Formula; Functional; Remark; Computed Tauc gap [eV]; Refractive index at 633 nm
a-Ta22Ti7.7O70.3; r2SCAN with HSE06's shift; a learned potential made the glass; 4.41; 2.167
a-Si22.5Mg10.5P3.3O63.7; r2SCAN with HSE06's shift; a learned potential made the glass; 6.56; 1.531